First-principles data

crystal, case, functional, remark, result
aqueous cleavage of the Ge-N bond of Ge(OH)3-NHGeH3 (a cluster model of germanium oxynitride) by HCl, "with 3 extra water molecules treated explicitly, 1 mol L⁻¹ preassembled etchant, via an associative pathway", LC-ωPBE-D3(BJ)/SMD//B3LYP-D4, this method missed its lab check; the change with temperature is unreliable, lg(k/s⁻¹) per bond from Eyring theory at 80 °C and c(preassociated etchant) = 1 mol/L 7.0
HF2⁻ attack with Si–N bond breaking at the Si(OH)2-NH site of a Si(OH)2NH(SiH2NH)3 ring cluster representing silicon nitride in aqueous medium, "3 additional explicit water molecules, 1 M etchant, associative mechanism", r²SCAN-D4/SMD//B3LYP-D4, this method missed its lab check; the change with temperature is unreliable; ωB97M-V's Si-N barriers are far below those from measured etch rates, per-bond log10 TST rate (rate in s⁻¹) for 1 M etchant at T = 80 °C 5.2
cleavage of the Ge–O bond in GeH3-OH by aqueous HCl, "with 3 extra water molecules treated explicitly, 1 mol L⁻¹ preassembled etchant, via an associative pathway", DLPNO-CCSD(T)/CBS//B3LYP-D4 plus ωB97M-V/SMD solvation, this method missed its lab check; the change with temperature is unreliable, lg(k/s⁻¹) per bond from Eyring theory at 80 °C and c(preassociated etchant) = 1 mol/L 6.9
hydrolysis of the Hf–O bond in the HfO2 cluster model Hf(OH)2F-OHf(OH)3 by H2O in aqueous solution, "model with 3 extra explicit waters, bond hydrolysis in pure water", LC-ωPBE-D3(BJ)/SMD//B3LYP-D4, "this method missed its lab check; the change with temperature is unreliable; the metal has fewer neighbors than in many solids, so may react far more easily than its film; the metal may hold too few waters; ωB97M-V's barriers on metals are below measured ones; forms with a further bridge, which can be much lower, were left out", lg(k/s⁻¹) per bond from Eyring theory in pure H2O at 80 °C 4.0; lg(k/s⁻¹) per bond from Eyring theory in pure H2O at 160 °C 5.5
"attack of HF2⁻, accompanied by NH4⁺, that cleaves the Ta–O bond of TaO(OH)2-OTaO(OH)2 (a molecular model of Ta2O5) in water", "pathway with the new ligand coordinating to the metal first, 3 additional explicit waters, preformed etchant complex at 1 mol/L", r²SCAN-D4/SMD//B3LYP-D4, "this method missed its lab check; the change with temperature is unreliable; rough, as its top isn't a saddle; the metal has fewer neighbors than in many solids, so may react far more easily than its film; the metal may hold too few waters; ωB97M-V's barriers on metals are below measured ones; forms with a further bridge, which can be much lower, were left out", lg(k/s⁻¹) per bond from Eyring theory at 80 °C and c(preassociated etchant) = 1 mol/L 2.9
aqueous cleavage of the Si-C bond of Si(OH)3-CH2SiH3 (a cluster model of SiC or SiCO) by OH⁻ with N(CH3)4⁺, "with 3 extra water molecules treated explicitly, 1 mol L⁻¹ preassembled etchant, via an associative pathway", PBE0-D3(BJ)/SMD//B3LYP-D4, this method missed its lab check; the change with temperature is unreliable, lg(k/s⁻¹) per bond from Eyring theory at 80 °C and c(preassociated etchant) = 1 mol/L -3.4
HF attack on a Si(OH)3-OGe(OH)3 cluster representing oxidized SiGe with Si–O bond rupture in aqueous medium, "3 additional explicit water molecules, 1 M etchant, associative mechanism", ωB97M-V/C-PCM//B3LYP-D4, this method missed its lab check; the change with temperature is unreliable, per-bond log10 TST rate (rate in s⁻¹) for 1 M etchant at T = 80 °C 3.4
aqueous-phase hydrolysis of the Si-O linkage by H3O⁺ in the SiF3-OSi(OH)3 cluster representing SiO2, "3 additional explicit water molecules, 1 M etchant, associative mechanism", r²SCAN-D4/SMD//B3LYP-D4, "this method missed its lab check; the change with temperature is unreliable; probably too high, as the hydronium must stay beside the bond", per-bond log10 TST rate (rate in s⁻¹) for 1 M etchant at T = 80 °C 1.7; per-bond log10 TST rate (rate in s⁻¹) for 1 M etchant at T = 160 °C 1.8
Si-O bond breaking by OH⁻(aq) in SiO2 modeled as a Si(OH)2F-OSi(OH)3 cluster, "no further explicit waters, etchant at 1 mol/L, associative path", PBE0-D3(BJ)/SMD//B3LYP-D4, "this method missed its lab check; the change with temperature is unreliable; with so few waters the separated reactants lie too high, so the etchant seems too reactive", per-bond log10 TST rate (rate in s⁻¹) for 1 M etchant at T = 80 °C 7.2
aqueous cleavage of the Si-B bond of Si(OH)3-BH3⁻ (a cluster model of boron-doped silicon) by HF2⁻, "direct mechanism with no adduct intermediate, 3 additional explicit waters, etchant concentration 1 mol/L", r²SCAN-D4/SMD//B3LYP-D4, this method missed its lab check; the change with temperature is unreliable; continuum solvation is poor at so high a charge, per-bond log10 TST rate (rate in s⁻¹) for 1 M etchant at T = 80 °C -0.5
wet-etch step in which HCl in water breaks the Si-Ge bond of the SiGe cluster model Si(GeH3)(OH)2-GeH3, "3 additional explicit water molecules, 1 M preassociated etchant, direct pathway without adduct formation", LC-ωPBE-D3(BJ)/SMD//B3LYP-D4, this method missed its lab check; the change with temperature is unreliable; ωB97M-V's barriers for Ge and SiGe are far above those from measured etch rates, lg(k/s⁻¹) per bond from Eyring theory at 80 °C and c(preassociated etchant) = 1 mol/L -4.9
the aqueous cleavage of the Si-H bond of Si(OSiH3)3-H (a cluster model of silicon's native oxide) by HO2⁻ (keeping its O-O bond), "3 further explicit waters, etchant at 1 mol/L, associative path", ωB97M-V/C-PCM//B3LYP-D4, this method missed its lab check; the change with temperature is unreliable, per-bond log10 TST rate (rate in s⁻¹) for 1 M etchant at T = 80 °C 4.6
aqueous-phase Si–C bond cleavage by H2O in Si(OH)3-CH2SiH3 (SiC or SiCO cluster model), "direct mechanism in pure water, no adduct, 2 extra explicit H2O", LC-ωPBE-D3(BJ)/SMD//B3LYP-D4, this method missed its lab check; the change with temperature is unreliable, lg(k/s⁻¹) per bond from Eyring theory in pure H2O at 80 °C -18.5; lg(k/s⁻¹) per bond from Eyring theory in pure H2O at 160 °C -14.4
"aqueous reaction Si(NHSiH3)2(NH2)-NH2 + F⁻ (Si–N cleavage, SiN_x cluster model)", "3 additional explicit water molecules, 1 M etchant, associative mechanism", LC-ωPBE-D3(BJ)/SMD//B3LYP-D4, this method missed its lab check; the change with temperature is unreliable; ωB97M-V's Si-N barriers are far below those from measured etch rates, per-bond log10 TST rate (rate in s⁻¹) for 1 M etchant at T = 80 °C 0.9
aqueous Si-Si cleavage reaction between NH3 and the SiH2(SiH3)-SiH3 cluster model of silicon, "direct mechanism with no adduct intermediate, 3 additional explicit waters, etchant concentration 1 mol/L", DLPNO-CCSD(T)/CBS//B3LYP-D4 plus ωB97M-V/SMD solvation, this method missed its lab check; the change with temperature is unreliable, per-bond log10 TST rate (rate in s⁻¹) for 1 M etchant at T = 80 °C -13.0
"silicon nitride wet-etch step in which water, aided by H3PO4, cleaves the Si-N bond of the model cluster Si(NHSiH3)2(NH2)-NHSiH3 in aqueous solution", "3 additional explicit water molecules, 1 M etchant, associative mechanism", PBE0-D3(BJ)/SMD//B3LYP-D4, "this method missed its lab check; the change with temperature is unreliable; probably overstates the barrier, as another protonated group would leave first; another path, with a much lower barrier, may be taken instead; ωB97M-V's Si-N barriers are far below those from measured etch rates", per-bond log10 TST rate (rate in s⁻¹) for 1 M etchant at T = 80 °C 4.6; per-bond log10 TST rate (rate in s⁻¹) for 1 M etchant at T = 160 °C 5.5
the aqueous cleavage of the Si-O bond of Si(OH)2F-OSi(OH)3 (a cluster model of SiO2) by HF2⁻, "3 further explicit waters, etchant at 1 mol/L, associative path", ωB97M-V/C-PCM//B3LYP-D4, this method missed its lab check; the change with temperature is unreliable, per-bond log10 TST rate (rate in s⁻¹) for 1 M etchant at T = 80 °C 6.7
the aqueous cleavage of the Si-N bond of Si(NH2)2(OH)-NH2 (a cluster model of silicon nitride) by water (helped by H3PO4), "3 further explicit waters, etchant at 1 mol/L, associative path", ωB97M-V/C-PCM//B3LYP-D4, this method missed its lab check; the change with temperature is unreliable; ωB97M-V's Si-N barriers are far below those from measured etch rates, per-bond log10 TST rate (rate in s⁻¹) for 1 M etchant at T = 80 °C 9.4; per-bond log10 TST rate (rate in s⁻¹) for 1 M etchant at T = 160 °C 8.2
In-O bond breaking by HF2⁻(aq) in In2O3 modeled as an InF2(H2O)-OIn(OH)2(H2O) cluster, "extra explicit waters: 3, etchant: 1 M, path: new group binds to the metal first", ωB97M-V/C-PCM//B3LYP-D4, "this method missed its lab check; the change with temperature is unreliable; the metal has fewer neighbors than in many solids, so may react far more easily than its film; the metal may hold too few waters; ωB97M-V's barriers on metals are below measured ones; forms with a further bridge, which can be much lower, were left out", per-bond log10 TST rate (rate in s⁻¹) for 1 M etchant at T = 80 °C 3.4
aqueous-phase attack of the OH⁻ ion that cleaves the Si–N bond of Si(NH2)2F-NH2 (a cluster representing silicon nitride), "3 additional explicit water molecules, 1 M etchant, associative mechanism", DLPNO-CCSD(T)/CBS//B3LYP-D4 plus ωB97M-V/SMD solvation, this method missed its lab check; the change with temperature is unreliable; ωB97M-V's Si-N barriers are far below those from measured etch rates, per-bond log10 TST rate (rate in s⁻¹) for 1 M etchant at T = 80 °C 1.2
oxidation of the Si-Ge bond in the SiGe cluster model SiH2(OH)-Ge(SiH3)3 by aqueous peracetic acid, "with 3 extra water molecules treated explicitly, 1 mol L⁻¹ etchant, oxidation via a multistep mechanism", r²SCAN-D4/SMD//B3LYP-D4, this method missed its lab check; the change with temperature is unreliable; ωB97M-V's barriers for Ge and SiGe are far above those from measured etch rates, per-bond log10 TST rate (rate in s⁻¹) for 1 M etchant at T = 80 °C 2.7
aqueous cleavage of the Si-C bond of Si(OH)3-CH2SiH3 (a cluster model of SiC or SiCO) by HF with H3O⁺, "3 further explicit waters, etchant at 1 mol/L, its parts already together, dissociative path", r²SCAN-D4/SMD//B3LYP-D4, this method missed its lab check; the change with temperature is unreliable, lg(k/s⁻¹) per bond from Eyring theory at 80 °C and c(preassociated etchant) = 1 mol/L -8.7
aqueous cleavage of the B-N bond of B(OH)2-NHBH2 (a cluster model of boron nitride) by acid hydrolysis with H3O⁺, "3 additional explicit water molecules, 1 M etchant, associative mechanism", r²SCAN-D4/SMD//B3LYP-D4, "this method missed its lab check; the change with temperature is unreliable; probably too high, as the hydronium must stay beside the bond", per-bond log10 TST rate (rate in s⁻¹) for 1 M etchant at T = 80 °C -2.7; per-bond log10 TST rate (rate in s⁻¹) for 1 M etchant at T = 160 °C -1.6
hydrolysis of the In–P bond in the InP cluster model In(OH)2(H2O)-PH2 by H2O in aqueous solution, "no further explicit waters, etchant at 1 mol/L, hydrolysis", LC-ωPBE-D3(BJ)/SMD//B3LYP-D4, "this method missed its lab check; the change with temperature is unreliable; a lower path may exist; the metal has fewer neighbors than in many solids, so may react far more easily than its film; the metal may hold too few waters; ωB97M-V's barriers on metals are below measured ones", lg(k/s⁻¹) per bond from Eyring theory in pure H2O at 80 °C -7.5; lg(k/s⁻¹) per bond from Eyring theory in pure H2O at 160 °C -4.6